DFT results

Crystal; Case; Theory; Remark; Result
(2×1)-reconstructed Si(100) surface with each dimer atom capped by one H; "C atom (in C8H18N2Ni; bonded to H, N and 2 C; one of 2 alike) of the adsorbed product of the step Si-H* + Ni(iPr-amd)2 → Si-Ni(iPr-amd)* + HiPr-amd (iPr-amd = N,N'-diisopropylacetamidinato), θ = 0.85 nm⁻²"; r2SCAN+rVV10; the product may have lower forms; "carbon–hydrogen bond length 1.10 Å; carbon–nitrogen bond length 1.45 Å; min. C-C bond distance 1.52 Å; length of the longest carbon–carbon bond 1.53 Å; z coordinate relative to the highest non-hydrogen atom of the slab without adsorbate 3.3 Å"
dehydrated a-SiO₂ (strained, exposed Si sites, 1.4 free OH nm⁻²); "C atom (bonded to 3 H and C; one of 4 alike) of intact adsorbed Zr(NEtMe)4, θ = 0.69 nm⁻²"; r2SCAN+rVV10; "one small patch, and a learned potential made the glass; the surface is metastable, as it has a lower form; at best metastable, as a reacted form is lower"; "carbon–hydrogen bond length 1.09 Å; length of the C–C bond 1.51 Å; z coordinate relative to the highest non-hydrogen atom of the slab without adsorbate 0.7 Å"
bare β-Ga₂O₃ (010) surface; C atom (bonded to H, 2 C and Hf) of intact adsorbed HfCp(NMe2)3, θ = 0.73 nm⁻²; r2SCAN+rVV10; "the surface is metastable, as it has a lower form; partly dissociated, with a bond stretched by over 18%; a bond of the surface opens"; "carbon–hydrogen bond length 1.09 Å; min. C-C bond distance 1.45 Å; length of the longest carbon–carbon bond 1.46 Å; carbon–hafnium bond length 2.41 Å; z coordinate relative to the highest non-hydrogen atom of the slab without adsorbate 4.0 Å"
hydroxylated monoclinic HfO₂(-111) surface (2.3 terminal OH/nm², 2.3 bridging OH/nm²); "C atom (in C9H16HfN2; bonded to 2 H, N and Hf) of the adsorbed product of the step O-Hf(C5H5)(NMe2)2* + O → O-Hf(C5H5)(NMe2)(NMeCH2)* + OH (earlier: HfCp(NMe2)3 binds at O-H and loses NMe2 as HNMe2), θ = 0.76 nm⁻²"; r2SCAN+rVV10; the product may have lower forms; "carbon–hydrogen bond length 1.08 Å; carbon–nitrogen bond length 1.38 Å; carbon–hafnium bond length 2.51 Å; z coordinate relative to the highest non-hydrogen atom of the slab without adsorbate 1.1 Å"
rutile SnO₂(110) bearing terminal and bridging OH at 4.7 and 4.7 nm⁻² respectively; "C atom (in C2H5Ga; bonded to 2 H, C and Ga) of the adsorbed product of the step O-H* + O-GaEt2* → (O)2GaEt* + C2H6 (earlier: GaEt3 binds at O-H and loses Et as C2H6), θ = 0.78 nm⁻²"; r2SCAN+rVV10; the product may have lower forms; "carbon–hydrogen bond length 1.09 Å; length of the C–C bond 1.53 Å; carbon–gallium bond length 1.96 Å; z coordinate relative to the highest non-hydrogen atom of the slab without adsorbate 2.1 Å"
clean 4H-SiC (11-20); C atom (bonded to H and 2 C, and to Si of the surface) of intact adsorbed pyridine, θ = 0.93 nm⁻²; r2SCAN+rVV10; -; "carbon–hydrogen bond length 1.09 Å; min. C-C bond distance 1.49 Å; length of the longest carbon–carbon bond 1.56 Å; carbon–silicon bond distance to the surface 1.92 Å; z coordinate relative to the highest non-hydrogen atom of the slab without adsorbate 1.5 Å"
clean (001)-oriented C54 TiSi₂ surface; "C atom (bonded to 3 H and C; 3.2 Å above the adsorbate-free surface's top heavy atom; one of 5 alike) of intact adsorbed W(NtBu)2(NMe2)2, θ = 0.64 nm⁻²"; r2SCAN+rVV10; "the thin slab distorts; the surface is metastable, as it has a lower form; partly dissociated, with a bond stretched by over 18%; a bond of the surface opens"; "carbon–hydrogen bond length 1.09 Å; length of the C–C bond 1.54 Å"
bare β-Si3N4(0001); "C atom (in C5H5; bonded to H and 2 C; one of 4 alike) of reacted MgCp2 (split into C5H5Mg (on N and Si) and C5H5 (on Si)), coverage 0.67 per nm²"; r2SCAN+rVV10; "the surface is metastable, as it has a lower form; other products may be lower"; "carbon–hydrogen bond length 1.08 Å; min. C-C bond distance 1.35 Å; length of the longest carbon–carbon bond 1.45 Å; z coordinate relative to the highest non-hydrogen atom of the slab without adsorbate 3.8 Å"
OH-terminated anatase TiO₂(001) (4.7 terminal OH nm⁻²); "C atom (in C4H8O; bonded to 3 H and C) of reacted butanal (turned into C4H9O2 (with OH from the slab, on Ti)), θ = 0.78 nm⁻²"; r2SCAN+rVV10; "the real surface's full reconstruction is left out; other products may be lower"; "carbon–hydrogen bond length 1.09 Å; length of the C–C bond 1.52 Å; z coordinate relative to the highest non-hydrogen atom of the slab without adsorbate 2.4 Å"
a-Ta₂O₅ (4.7 OH/nm²); "C atom (in C3H7AlO; bonded to 3 H and C; 0.7 Å above the adsorbate-free surface's top heavy atom) of the adsorbed product of the step O-H* + O-AlMe(OiPr)* → (O)2Al(OiPr)* + CH4 (earlier: AlMe2(OiPr) monomer binds at O-H and loses Me as CH4), θ = 0.79 nm⁻²"; r2SCAN+rVV10; "one small patch, and a learned potential made the glass; the surface is metastable, as it has a lower form; the product may have lower forms"; "carbon–hydrogen bond length 1.09 Å; length of the C–C bond 1.52 Å"
clean W(110); "C atom (in C4H10O2P; bonded to 3 H and C) of reacted BuPO3H2 (split into C4H10O2P (on W) and OH (on W)), θ = 0.67 nm⁻²"; r2SCAN+rVV10; other products may be lower; "carbon–hydrogen bond length 1.09 Å; length of the C–C bond 1.52 Å; z coordinate relative to the highest non-hydrogen atom of the slab without adsorbate 3.8 Å"
clean Co(0001); C atom (bonded to 3 H and S) of intact adsorbed MeSO3H, θ = 1.19 nm⁻²; r2SCAN+rVV10; at best metastable, as a reacted form is lower; "carbon–hydrogen bond length 1.09 Å; carbon–sulfur bond length 1.76 Å; z coordinate relative to the highest non-hydrogen atom of the slab without adsorbate 3.6 Å"
bare (100) face of MgO; C atom (bonded to H, O and 2 C) of intact adsorbed iPrOH, θ = 0.71 nm⁻²; r2SCAN+rVV10; -; "carbon–hydrogen bond length 1.10 Å; carbon–oxygen bond length 1.44 Å; min. C-C bond distance 1.51 Å; length of the longest carbon–carbon bond 1.52 Å; z coordinate relative to the highest non-hydrogen atom of the slab without adsorbate 3.1 Å"
(0001) surface of AlN with three fluorine atoms for every four outermost aluminum atoms; "C atom (in C2H5Zn; bonded to 3 H and C) of reacted ZnEt2 (split into C2H5Zn (on F) and C2H5 (on Al)), θ = 1.00 nm⁻²"; r2SCAN+rVV10; "the slab has an unscreened polarization field; other products may be lower"; "carbon–hydrogen bond length 1.09 Å; length of the C–C bond 1.53 Å; z coordinate relative to the highest non-hydrogen atom of the slab without adsorbate 3.1 Å"
clean Cu(111); C atom (bonded to 2 H and 2 C) of intact adsorbed (3-aminopropyl)triethoxysilane, θ = 0.67 nm⁻²; r2SCAN+rVV10; -; "carbon–hydrogen bond length 1.10 Å; min. C-C bond distance 1.51 Å; length of the longest carbon–carbon bond 1.53 Å; z coordinate relative to the highest non-hydrogen atom of the slab without adsorbate 3.2 Å"
O-covered Ir(111) (0.25 ML, fcc sites, 2×2); "C atom (in C7H9; bonded to 2 H and 2 C) of the adsorbed product of the step Ru(EtCp)2 → Ru(EtCp)* + EtCp*, θ = 0.98 nm⁻²"; r2SCAN+rVV10; the product may have lower forms; "carbon–hydrogen bond length 1.10 Å; min. C-C bond distance 1.49 Å; length of the longest carbon–carbon bond 1.53 Å; z coordinate relative to the highest non-hydrogen atom of the slab without adsorbate 2.3 Å"
clean Rh(111); C atom (bonded to 2 H, N and C) of intact adsorbed HNEtMe, θ = 1.01 nm⁻²; r2SCAN+rVV10; -; "carbon–hydrogen bond length 1.10 Å; carbon–nitrogen bond length 1.49 Å; length of the C–C bond 1.51 Å; z coordinate relative to the highest non-hydrogen atom of the slab without adsorbate 3.0 Å"